Calculated properties

Formula & Symmetry & Case & Theory & Remark & Result \\
\hline
hydroxylated bixbyite In2O3(111), with 3.4 bridging OH per nm² & - & band of the bend of OH bonded to three In (the lower in wavenumber of 2 such; one mode per cell) at the reacting site before the step O-H* + MoO2Cl2 → O-MoO2Cl* + HCl, 1.8 nm² cell & DFT (PBEsol) & such values missed their lab check in r2SCAN+rVV10 & harmonic wavenumber 572 cm^-1 \\
α-cristobalite SiO2(101) with 4.9 single silanols per nm² & - & band of the O-H stretch of weakly hydrogen-bonded OH bonded to Si (the higher in wavenumber of 2 such; one mode per cell) at the reacting site after the step Hf-O-H* + HfCl4 → Hf-O-HfCl3* + HCl (earlier: HfCl4 binds at O-H and loses Cl as HCl, then H2O replaces the grafted group's Cl with OH, releasing HCl (three times)), 1.6 nm² cell & DFT (PBEsol) & such values missed their lab check in r2SCAN+rVV10; the product may have lower forms & harmonic wavenumber 3548 cm^-1 \\
a-TiO$_2$ with a surface OH coverage of 4.1 per nm² & - & reaction MoCl5 → MoCl4* + Cl* at a full inhibitor layer of butylphosphonic acid (bound by BuPO3H2 + OH* → PC4H10O3* + H2O; 3.4 per nm²), lateral cell area: 1.46 nm² & rev-vdW-DF2//r²SCAN+rVV10 & not checked against measurements; a higher saddle may lie on the way; an unconfirmed saddle; one patch of a glass that a learned potential made & transition-state energy relative to the separated reactants 0.80 eV; activation barrier relative to the adsorbed state 1.48 eV; ΔE‡ shift of the TS level by the inhibitor (inhibited − uninhibited, best site on each) 1.90 eV \\
twin boundary on the (21$\bar{3}$2) plane of WC-type MoP & - & - & PBEsol + Landauer transport & the same calculation in r2SCAN missed its lab check on pure metals' clean boundaries & RA product 2.11 fΩ m²; average reflection probability R 58.9 %; Landauer–Büttiker conductance per unit area 0.2798 ×10¹⁵ S/m² \\
SrCu2Sb2 & P4/nmm & r2SCAN structure & r²SCAN + Boltzmann transport with a constant mean free path & this method missed its lab check; so anisotropic that a polycrystal's value can lie far from the mean & ordinary low-field Hall coefficient R$_H$ for B ∥ a at 295 K (negative for electrons) 7.02 ×10⁻¹⁰ m³/C; R$_H$ (ordinary, B → 0, B ∥ c, T = 295 K, negative if electron-like) 2.57 ×10⁻¹⁰ m³/C; directional mean of the ordinary Hall coefficient for ω$_{cτ}$ ≪ 1 at 295 K (R$_H$ < 0 for electrons) 5.54 ×10⁻¹⁰ m³/C \\
free pair of neutral beryllium and osmium atoms & - & lowest-energy state found, with respect to the isolated atoms & scalar-relativistic LDA & not checked against measurements; lacks spin-orbit coupling, which matters here & interatomic potential at 1.3 Å 5.941 eV; interatomic potential at 1.4 Å 2.093 eV; interatomic potential at 1.5 Å -0.342 eV; interatomic potential at 1.6 Å -1.828 eV; interatomic potential at 1.8 Å -3.060 eV \\
amorphous In-Ga oxide (In:Ga = 2:1) & - & In atom (with a share of the trapped electrons; neighbours O at 2.14, 2.16, 2.23 and 2.24 Å; nearest metal In at 2.90 Å; 1.81 Å from the defect) at an O vacancy (charge 0; the missing O was bonded to 2 In and 1 Ga; nearest metals In at 1.5 Å, In at 1.8 Å, Ga at 1.9 Å, Ga at 3.5 Å and In at 3.6 Å) & r2SCAN meta-GGA & a learned potential made the glass & number of s electrons gained within the atom's sphere on introducing the defect 0.11 \\
(11$\bar{2}$0)-oriented α-AlF$_3$ & - & reaction Al* + F* + Ga(NMe2)3(g) → Al(NMe2)* + GaF(NMe2)2(g) at a top Al atom (originally bonded to 5 F), lateral cell area of 1.39 nm² & ωB97M-V//r²SCAN+rVV10 & not checked against measurements & energy of reaction for ligand uptake -0.10 eV \\
Al(CH$_3$)I* dissociation to AlI* + CH$_3$* on Al$_3$Ta(110)-Al & - & - & r²SCAN+rVV10//rev-vdW-DF2 & this method puts whole depositions too far uphill; the surface itself rearranges & reaction energy for separately adsorbed reactants and products 0.78 eV \\
gas-phase reaction Al(OMe)3 + NH3 → Al(NH2)(OMe)2 + MeOH & - & - & PBE0-D3(BJ) & - & imaginary frequency of the transition state (absolute value) 922 cm^-1; breaking N-H bond length in the transition state 1.411 angstrom; breaking Al-O bond length in the transition state 1.881 angstrom; interatomic distance between oxygen and hydrogen in the transition state, for the bond that forms 1.143 angstrom; interatomic distance between aluminum and nitrogen in the transition state, for the bond that forms 1.898 angstrom \\
bcc Mo symmetric tilt Σ9 (114)/[1$\bar{1}$0] GB with W solute & - & replacing molybdenum 3.4 Å from the grain-boundary plane, one solute atom for every 0.84 nm² & r2SCAN meta-GGA & this method missed its lab check & ΔE$_{seg}$ (bulk Mo substitutional reference, negative = exothermic segregation) 0.01 eV \\
Al(CH$_3$)F$_2$* dissociation to AlF$_2$* + CH$_3$* on Al$_3$Ti(110)-Al & - & - & rev-vdW-DF2 & this method puts whole depositions too far uphill & reaction energy for separately adsorbed reactants and products 0.58 eV \\
H adsorbed on clean InP(110), coverage 2.7 nm⁻² & - & reaction 1/2 H2(g) → H(surface), lateral cell area of 1.47 nm² & RPA@PBEsol//r²SCAN+rVV10 & r2SCAN+rVV10 missed its lab check on metals & mean reaction energy between zero coverage and this coverage -0.08 eV \\
the reaction MoOI3* → MoOI2* + I* on Si-terminated tetragonal MoSi2(112) & - & - & rev-vdW-DF2 & this method missed its lab check; the saddle has no imaginary mode on a rigid slab; the barrier may be too low, as DFT didn't follow the whole path & reaction barrier measured from the adsorbed reactant 0.32 eV \\
near-interface H interstitial in the m-HfO$_2$(001)/a-SiO$_2$ stack & - & 6.3 Å from interface 1 in a-SiO$_2$, bonded to 1 O for q = +1 and to 1 Si for q = -1 & HSE06 hybrid DFT & one site in one model; a metastable level; this method missed its lab check & thermodynamic transition level ε(+1/0) referenced to the valence band maximum of monoclinic HfO$_2$ 4.57 eV; (+1/0) charge transition level below the CBM of monoclinic HfO$_2$ 1.11 eV; thermodynamic transition level ε(+1/0) relative to the valence band maximum of amorphous SiO$_2$ 5.13 eV; E$_C$ − E$_t$ (+1/0, a-SiO$_2$) 2.34 eV \\
P21/c HfO$_2$ with 6.25% of the cations replaced by Sn & - & Hf$_{30}$Sn$_2$O$_{64}$ SQS supercell, one configuration, matched to the polar phase's (111) plane at +2% biaxial strain, own lowest-energy orientation & r²SCAN+rVV10 & - & density 10.350 g/cm3; effective frequency of the polar lattice vibrations 340 cm^-1 \\
transition state in the aqueous cleavage of the Si-O bond of Si(OSiH3)3-OH (a cluster model of SiO2) by HCl & - & 3 further explicit waters, etchant at 1 mol/L, its parts already together, direct path with no adduct; at this point: Si-Cl forms, Si-O breaks and 2 H transfers & ωB97M-V/SMD//B3LYP-D4 & - & Wiberg bond index of the Si–O bond to the leaving group 0.18; IAO atomic charge at the Si centre 1.77 e; q$_{IAO}$(leaving O) -0.74 e; Wiberg bond index (WBI) for the incipient Si–Cl bond 0.68 \\
amorphous In-Ga-Zn-O (In:Ga:Zn = 2:1:1) & - & In atom (bonded to 5 O; to 6 O without the defect; 2.20 Å from the defect) at an O vacancy (charge 0; the missing O was bonded to 2 In and 2 Zn; nearest metals Zn at 1.6 Å, In at 1.9 Å, In at 2.2 Å, Zn at 2.4 Å and In at 3.5 Å) & HSE06 on r²SCAN geometries & such values missed their lab check, which had only other elements; a learned potential made the glass & indium-115 quadrupolar coupling C_Q -131 MHz \\
gaseous WF2Cl4 & - & name: tetrachlorodifluorotungsten & ωB97M-V//ωB97X-D3(BJ) & - & Cl 3p contribution to the hole orbital after ionisation without geometry relaxation 100 %; RMS radius of the orbital vacated by vertical ionization 2.3 angstrom \\
borophosphosilicate glass with three B and two P to 14 Si (modelled as Si28B6P4O75) & - & one N2 molecule, at one cell's lowest site, centred 3.06 Å from the nearest atom of the undisturbed glass, closest contact N to O 3.03 Å & r²SCAN+rVV10 & not checked against measurements; the glass is a bond-switching model & solution energy E$_{sol}$ (gas-phase reference, negative = bound) -0.27 eV; ΔZPE of dissolution 0.03 eV \\
P substituting for one Ru atom at a depth of 4.3 Å in Al-terminated RuAl(100) & - & - & r²SCAN+rVV10 on rescaled rev-vdW-DF2 geometries & the same calculation in rev-vdW-DF2 missed its lab check on pure metals & E$_{form}$(P_Ru) with respect to PH$_3$(g) − 3/2 H$_2$(g) and solid Ru 0.87 eV \\
4H-SiC & P63mc & Mo on Si's site, 4H polytype, quasi-cubic (k) Si site, neutral, 2 unpaired electrons, 1e20 defects/cm³ & HSE06 (partly with r²SCAN force constants) + T-matrix and Boltzmann transport & the same calculation in r2SCAN missed its lab check; leaves out scattering by the defect's spin or reorientation; from a small supercell, whose images affect the defect strongly & mean phonon-defect scattering rate at 2 THz (force-constant perturbation only) 0.22 ns⁻¹; mean phonon-defect scattering rate at 3 THz (force-constant perturbation only) 1.3 ns⁻¹; mean phonon-defect scattering rate at 4 THz (force-constant perturbation only) 6.3 ns⁻¹; mean phonon-defect scattering rate at 6 THz (force-constant perturbation only) 130 ns⁻¹; mean phonon-defect scattering rate at 8 THz (force-constant perturbation only) 120 ns⁻¹; mean phonon-defect scattering rate at 12 THz (force-constant perturbation only) 47 ns⁻¹ \\
L12 YIn$_3$ & - & - & DFT (PBEsol) & not checked against measurements & (ħω_p)² 41.5 eV² \\
O vacancy in amorphous Ga–Zn–O with a cation ratio Ga:Zn of 2:1 & - & simulation cell of 168 atoms, sample ID 2 & HSE06 hybrid DFT & a learned potential made the glass; not checked against measurements; the RPA puts such levels lower in energy & E$_{CBM}$ − ε(+2/0), each charge state in its own ground-state site 0.29 eV \\
alpha-Al$_2$O$_3$ & - & carbon dopant on an aluminum site, orientationally averaged, 1×10²⁰ cm⁻³ defects in the +1 charge state, C displaced from the lattice site on relaxation, without phonon–carrier scattering & PBEsol (partly with r²SCAN force constants) + T-matrix and Boltzmann transport & the same calculation in r2SCAN missed its lab check on dopants that give free carriers; the defect's scattering is probably a little low & relative reduction in κ$_{ph}$ (300 K) 23 %; increase in thermal resistivity at 300 K 8.2 m K/kW \\
hydrogenated silicon-rich silicon nitride (SRN, a-SiN:H, H atomic fraction 13%) represented by Si$_{52}$N$_{56}$H$_{16}$ & - & reaction Si-N + NH3 → Si-NH2 + H-N of one molecule with one Si-N bond, at a typical 1.75 Å bond making Si–N–Si angles of 118° and 127°, target Si bonded to 4 N, leaving N to 3 Si & rev-vdW-DF2 on r²SCAN+rVV10 geometries & the same calculation in r2SCAN+rVV10 missed its lab check on reaction energies; the glass is a bond-switching model; the attacked bond doesn't fully break & reaction energy ΔE referenced to the isolated molecule and the bare glass, negative if favorable 1.67 eV \\
reaction Ni(CH2CHCH2)(Cp)* → Ni(cyclo[CCHCHCHCH])(CH2CHCH2)* + H* on Al/Ni-terminated NiAl(110) precovered with 3.2 I per nm² & - & simulation cell of 0.94 nm² in the surface plane & r²SCAN+rVV10//rev-vdW-DF2 & this method puts whole depositions too far uphill; the layer rearranges into a higher form than its reference, and a lower one may exist & reaction energy for separately adsorbed reactants and products -0.73 eV \\
the aqueous cleavage of the Ge-H bond of GeH(GeH3)2-H (a cluster model of germanium) by OH⁻ & - & 3 further explicit waters, etchant at 1 mol/L, direct path with no adduct & DLPNO-CCSD(T)/CBS//B3LYP-D4 plus ωB97M-V/SMD solvation & this method missed its lab check & G$_{rel}$ of the reactant complex (RC) at 25 °C, with the infinitely separated reactants set to zero 36.1 kJ mol⁻¹; ΔG(separated reactants → intermediate) at 25 °C, with the bond cleaved and a new substituent on the central atom 125.1 kJ mol⁻¹; Gibbs free energy change from the isolated reactants to the second transition state (hydrogen transfer) at 25 °C 128.5 kJ mol⁻¹; ΔG(separated reactants → product complex) at 25 °C 19.4 kJ mol⁻¹ \\
a-HfO$_2$ with a surface OH coverage of 6.7 per nm² & - & bis(ethylcyclopentadienyl)ruthenium adsorbed on a full inhibitor layer of acetic acid (bound by AcOH + OH* → C2H3O2* + H2O; 6.7 per nm²), lateral cell area: 1.19 nm² & transition-state theory on HSE06-D3(BJ)//r²SCAN+rVV10 & not checked against measurements; one patch of a glass that a learned potential made; with estimated vibrations & Arrhenius activation energy of molecular desorption at 250 °C 0.66 eV; log10 of the rate constant for non-dissociative desorption in s⁻¹ at 150 °C 10.4; log10 of the rate constant for non-dissociative desorption in s⁻¹ at 250 °C 11.9; log10 of the rate constant for non-dissociative desorption in s⁻¹ at 350 °C 12.9 \\
Ru(0001) clean surface & - & reaction WF4* → WF3* + F* (further dissociation; following WF6 → WF5* + F* and then WF5* → WF4* + F*; the grafted W is bonded to three Ru of the surface), 1.01 nm² slab cell & r²SCAN+rVV10 & not checked against measurements & activation barrier 1.08 eV; reverse activation energy 0.19 eV \\
transition state of the gas-phase reaction Al(CH3CH(CH3)O)(CH3)2 + cyclo[OSiH2OSiH2OSiH2] → Al(OSiH2OSiH2OSiH2OCH(CH3)2)(CH3)2 & - & singlet path, step 2 of 2; second reactant: a molecular model of a siloxane ring of three Si; surface modeled: silica & ωB97X-D3(BJ) & - & r(Si–O) for the bond made in the reaction 1.82 angstrom; Mayer bond order of the Si–O bond formed in the reaction 0.67 \\
bare W(110) & - & reaction [C2H5O]* + Ru(tmm)(CO)3 → [C2H5O]Ru(tmm)(CO)2* + CO (Ru(tmm)(CO)3 = tricarbonyl(trimethylenemethane)ruthenium) at a full inhibitor layer of ethanol (bound by EtOH → C2H5O* + ½ H2; 6.7 per nm²), 1.48 nm² cell & optB88-vdW//r²SCAN+rVV10 & not checked against measurements; from a constrained structure, not a true saddle & transition-state energy relative to the separated reactants 4.94 eV; activation barrier relative to the adsorbed state 5.47 eV \\